DFT results

Within the study of a defect (r2SCAN+rVV10, against HSE06's band edges), H_{i} in SbTe2F6 in P-1 is found to have a mid-gap defect formation energy in the most favourable chemical-potential limit of 0.79 eV.

Within the study of a defect (r2SCAN+rVV10, against HSE06's band edges), Al_{Si} in orthorhombic silicon disulfide in Ibam is found to have a mid-gap defect formation energy in the most favourable chemical-potential limit of 0.17 eV.

Within the study of a defect (r2SCAN+rVV10, against HSE06's band edges, with one trapped carrier's self-interaction removed), N_{O} in Sn5Ge3O12 in R-3 is found to have a mid-gap defect formation energy in the most favourable chemical-potential limit of 1.49 eV.

C_{N} in AlGaN2 in F-43m was studied in the study of a defect (r2SCAN, against HSE06's band edges), where its mid-gap defect formation energy in the most favourable chemical-potential limit equals 2.14 eV.

Cu_{i} in Sr6ScAlB6O18 in R-3 was studied in the study of a defect (r2SCAN, against HSE06's band edges), where its mid-gap defect formation energy in the most favourable chemical-potential limit equals 3.53 eV and its E_f(Cu_i) at E_F = E_VBM + E_g/2 with μ_Cu at its elemental value equals 3.53 eV.

Interstitial H in alpha-quartz SiO2 in P3121 was studied in the study of a defect (r2SCAN, against HSE06's band edges), where its mid-gap defect formation energy in the most favourable chemical-potential limit equals 1.87 eV.

Cd on In's site in InAlS2 in P63mc was studied in the study of a defect (r2SCAN+rVV10, against HSE06's band edges), where its mid-gap defect formation energy in the most favourable chemical-potential limit equals 1.16 eV.

H_{i} in Ba3SbBO3 in P6_3/mmc was studied in the study of a defect (r2SCAN, against HSE06's band edges), where its mid-gap defect formation energy in the most favourable chemical-potential limit equals 1.32 eV.

Within the study of a defect (r2SCAN+rVV10, against HSE06's band edges), H_{i} in beta′-arsenic telluride in P2_1/m is found to have a mid-gap defect formation energy in the most favourable chemical-potential limit of 1.39 eV.

Within the study of a defect (r2SCAN, against HSE06's band edges), strontium-site vanadium in BeSr2S3 in Pnma is found to have a mid-gap defect formation energy in the most favourable chemical-potential limit of 1.04 eV.

Within the study of a defect (r2SCAN, against HSE06's band edges), H_{i} in half-Heusler IrTiSb is found to have a mid-gap defect formation energy in the most favourable chemical-potential limit of 1.71 eV.

Within the study of a defect (r2SCAN+rVV10, against HSE06's band edges), Zr_{Ta} in tantalum oxytriiodide in C2/m is found to have a mid-gap defect formation energy in the most favourable chemical-potential limit of 0.91 eV.

Be_{B} in CaB5C2N2H3 in Cmc2_1 was studied in the study of a defect (r2SCAN, against HSE06's band edges), where its mid-gap defect formation energy in the most favourable chemical-potential limit equals 0.69 eV.

N on O's site in Y3Sb5O12 in I-43m was studied in the study of a defect (r2SCAN, against HSE06's band edges, with one trapped carrier's self-interaction removed), where its mid-gap defect formation energy in the most favourable chemical-potential limit equals 2.12 eV.

Within the study of a defect (r2SCAN, against HSE06's band edges), N_{O} in post-titanite CaGe2O5 is found to have a mid-gap defect formation energy in the most favourable chemical-potential limit of 2.40 eV.

P on S's site in NaSmS2 in R-3m was studied in the study of a defect (r2SCAN+rVV10, against HSE06's band edges), where its mid-gap defect formation energy in the most favourable chemical-potential limit equals 1.33 eV.

Ca on La's site in La2YTaO5Se2 in Cmcm was studied in the study of a defect (r2SCAN, against HSE06's band edges, with one trapped carrier's self-interaction removed), where its mid-gap defect formation energy in the most favourable chemical-potential limit equals 0.49 eV.

Na_{Ca} in Sn2Ca3O7 in Cmc2_1 was studied in the study of a defect (r2SCAN, against HSE06's band edges, with one trapped carrier's self-interaction removed), where its mid-gap defect formation energy in the most favourable chemical-potential limit equals 0.75 eV.

As on Se's site in NaLaSe2 in I41/amd was studied in the study of a defect (r2SCAN+rVV10, against HSE06's band edges), where its mid-gap defect formation energy in the most favourable chemical-potential limit equals 1.09 eV.

Cr on Mg's site in Mg4ZnO5 in I4/m was studied in the study of a defect (r2SCAN, against HSE06's band edges), where its mid-gap defect formation energy in the most favourable chemical-potential limit equals 0.04 eV.

Interstitial H in HgBe4Te5 in C2 was studied in the study of a defect (r2SCAN, against HSE06's band edges), where its mid-gap defect formation energy in the most favourable chemical-potential limit equals 1.49 eV.

H_{i} in Ga27AsN26 in F-43m was studied in the study of a defect (r2SCAN, against HSE06's band edges), where its mid-gap defect formation energy in the most favourable chemical-potential limit equals 1.70 eV.

Within the study of a defect (r2SCAN, against HSE06's band edges), H_{i} in erbium orthoborate in R-3c is found to have a mid-gap defect formation energy in the most favourable chemical-potential limit of 1.77 eV.

Within the study of a defect (r2SCAN+rVV10, against HSE06's band edges), interstitial H in W2As3S4 in P312 is found to have a mid-gap defect formation energy in the most favourable chemical-potential limit of 1.75 eV.

Within the study of a defect (r2SCAN, against HSE06's band edges), interstitial H in LiInO2 in R-3m is found to have a mid-gap defect formation energy in the most favourable chemical-potential limit of -0.21 eV.

Within the study of a defect (r2SCAN, against HSE06's band edges, with one trapped carrier's self-interaction removed), P on S's site in Cs2AgVS4 in Fddd is found to have a mid-gap defect formation energy in the most favourable chemical-potential limit of 1.68 eV.

N_{O} in AgInC2O6 in R-3 was studied in the study of a defect (r2SCAN, against HSE06's band edges, with one trapped carrier's self-interaction removed), where its mid-gap defect formation energy in the most favourable chemical-potential limit equals 2.68 eV.

F_{i} in TiGe2O6 in Pbcn was studied in the study of a defect (r2SCAN, against HSE06's band edges), where its mid-gap defect formation energy in the most favourable chemical-potential limit equals 3.74 eV and its E_f(F_i) at E_F = E_VBM + E_g/2 with μ_F at its elemental value equals 1.05 eV.

Interstitial Cu in Ta2O5 in C2/m was studied in the study of a defect (r2SCAN, against HSE06's band edges), where its mid-gap defect formation energy in the most favourable chemical-potential limit equals 1.88 eV and its E_f(Cu_i) at E_F = E_VBM + E_g/2 with μ_Cu at its elemental value equals -0.04 eV.

Within the study of a defect (r2SCAN, against HSE06's band edges), interstitial H in InGaAl2Sb4 in I-42m is found to have a mid-gap defect formation energy in the most favourable chemical-potential limit of 1.84 eV.

Si_{P} in SnGeP4N8 in Pc was studied in the study of a defect (r2SCAN+rVV10, against HSE06's band edges, with one trapped carrier's self-interaction removed), where its mid-gap defect formation energy in the most favourable chemical-potential limit equals 0.38 eV.

Within the study of a defect (r2SCAN, against HSE06's band edges), H_{i} in InZn2AgTe4 in I-42m is found to have a mid-gap defect formation energy in the most favourable chemical-potential limit of 1.81 eV.